Calculated properties

compound  symmetry  functional  remark  result  observed
P-3m1 Ho2O2Se(0001) on R-3c AlF3(0001), fit 2  -  r²SCAN+rVV10  -  ideal work of separation 0.654 J/m²; shortest distance across the interface 1.78 angstrom; interfacial dipole -1.47 eV  -
TaN(11-20) (P-62m) covered by TaB2(10-11)  -  r²SCAN+rVV10  -  shortest distance across the interface 1.51 angstrom  -
AlSb(100) deposited on LiBr(100)  -  r²SCAN+rVV10 with HSE06 band edges  -  barrier height for holes going from AlSb to LiBr 3.59 eV; barrier height for electrons going from LiBr to AlSb -0.987 eV  -
InGaP2(100) [zincblende (110)] covered by BAs(110)  -  r²SCAN+rVV10  -  ideal work of separation 1.68 J/m²; shortest distance across the interface 1.92 angstrom; interfacial dipole 0.370 eV  -
quartz-type SiO2(0001) covered by Ir(111)  -  r²SCAN+rVV10 with HSE06 band edges  -  φ_Bn 3.43 eV  -
AlSb(110) covered by BaSiN2(010)  -  r²SCAN+rVV10  -  ideal work of separation 0.403 J/m²; shortest distance across the interface 3.60 angstrom; interfacial dipole -2.52 eV  -
Cu(100) covered by CuMnAs(001)  -  r²SCAN+rVV10  -  ideal work of separation 3.33 J/m²; shortest distance across the interface 2.36 angstrom; contact potential difference Φ(CuMnAs) − Φ(Cu) 0.104 eV  -
MoSe2 on In2Se3-tet  -  r²SCAN+rVV10 with HSE06 band edges  this method failed a lab check: barrier for holes  barrier height for holes going from In2Se3-tet to MoSe2 0.124 eV  -
ilmenite-type CaSnO3(10-14) covered by bixbyite-type Pr2O3(110)  -  r²SCAN+rVV10  -  ideal work of separation 1.67 J/m²; shortest distance across the interface 2.05 angstrom; interfacial dipole -1.68 eV  -
CaMoO4(001) covered by Cu(111)  -  r²SCAN+rVV10  this method failed a lab check: a work of adhesion's change between two substrates  ideal work of separation 0.560 J/m²; adhesion work (no more than twice the surface energy of the metal) 0.559 J/m²; Young–Dupré contact angle 134 degrees  -
AlGaAs (50% Al)–GaAs heterointerface, pseudomorphic on GaAs(001)  -  HSE06+SOC  -  barrier height for electrons going from Al0.5Ga0.5As to GaAs -0.361 eV; barrier height for holes going from Al0.5Ga0.5As to GaAs -0.291 eV; calculated band gap of Al0.5Ga0.5As 1.96 eV; calculated band gap of GaAs 1.30 eV  the interface of GaAs with Ga0.5Al0.5As: valence band offset = 210 meV (GaAs's edge is the higher, deduced from modulation-doped p-channel heterojunction)
InAlSb (12.5% In)–AlAsSb (93.75% Sb) heterointerface, pseudomorphic on GaSb(001)  -  HSE06+SOC  -  barrier height for electrons going from In0.125Al0.875Sb to AlAs0.0625Sb0.9375 0.00529 eV; barrier height for holes going from In0.125Al0.875Sb to AlAs0.0625Sb0.9375 0.145 eV; calculated band gap of In0.125Al0.875Sb 1.35 eV; calculated band gap of AlAs0.0625Sb0.9375 1.50 eV  -
Ag2SiS3(001) covered by Tl2PtCl6(100)  -  r²SCAN+rVV10  -  ideal work of separation 0.419 J/m²; shortest distance across the interface 2.74 angstrom; interfacial dipole -0.500 eV  -
θ-Al2O3  C2/m  an optimally tuned hybrid  -  calculated E_gap 8.41 eV  band gap = 7.4 eV (θ)
Pb3V2O8  R-3m  G0W0 with spin-orbit coupling  -  calculated E_gap 4.25 eV  -
Cu3VS4(110) covered by NaCl(110), fit 2  -  r²SCAN+rVV10  -  ideal work of separation 0.686 J/m²; shortest distance across the interface 2.20 angstrom; interfacial dipole -0.382 eV  -
Ge(111) deposited on Ca4Sb2O(001)  -  r²SCAN+rVV10 with HSE06 band edges  -  barrier height for holes going from Ge to Ca4Sb2O 0.955 eV; barrier height for electrons going from Ca4Sb2O to Ge 0.261 eV  -
t-ZrO2(001) deposited on Mg3NF3(100)  -  r²SCAN+rVV10 with HSE06 band edges  -  barrier height for holes going from ZrO2 to Mg3NF3 -2.65 eV; barrier height for electrons going from Mg3NF3 to ZrO2 -2.44 eV  -
P-3m1 La2O3(0001) on F-43m AlP(111)A  -  r²SCAN+rVV10 with HSE06 band edges  -  barrier height for holes going from La2O3 to AlP -2.72 eV; barrier height for electrons going from AlP to La2O3 0.284 eV  -
Cd0.25Mg0.75S0.1875Se0.8125–HgMgSe (25% Hg) heterointerface, pseudomorphic on Hg0.25Mg0.75Se(001)  -  HSE06+SOC  -  barrier height for electrons going from Cd0.25Mg0.75S0.1875Se0.8125 to Hg0.25Mg0.75Se -0.455 eV; calculated band gap of Hg0.25Mg0.75Se 2.11 eV  -
CuCdAlTe3  Cm  DFT (r2SCAN)  -  calculated E_gap 0.95 eV  -
Cu(110) covered by PtAl(100), fit 4  -  r²SCAN+rVV10  -  ideal work of separation 3.01 J/m²; shortest distance across the interface 2.32 angstrom; contact potential difference Φ(PtAl) − Φ(Cu) -0.00192 eV  -
AlF3(11-20) covered by PtSn(10-10)  -  r²SCAN+rVV10  this method failed a lab check: work of separation  ideal work of separation 0.177 J/m²  -
Fd-3m SrPd2(110) on I-42d CuBSe2(101)  -  r²SCAN+rVV10  this method failed a lab check: work of separation  ideal work of separation 1.69 J/m²  -